Task: estimate the LDA result for Sr2HfSnO6 (I4/m) (remark: doubtful: the cell and its end members may not have kept one structure).
Answer: energy of mixing ΔE_mix (reference states: SrSnO3 and SrHfO3, both in space group I4/mcm) -17.26 meV per atom